| crystal | case | theory | remark | per-cell infrared absorption intensity summed over x and y in the surface plane [km/mol] |
|---|---|---|---|---|
| α-cristobalite SiO2(101) with a single-silanol density of 4.9 nm⁻² | band of the O-H stretch of OH bonded to Si (the higher in wavenumber of 2 such; one mode per cell) at the reacting site after the step Y-O-H* + HfCl4 → Y-O-HfCl3* + HCl (earlier: YCp3 binds at O-H and loses Cp as CpH, then H2O replaces the grafted group's Cp with OH, releasing CpH (twice)), 1.6 nm² supercell | DFT-PBEsol | not checked against measurements; another conformer than in r2SCAN+rVV10; one OH had gained or lost an atom beforehand, which the equation doesn't show; the product may have lower forms; rough, from few k-points | 11 |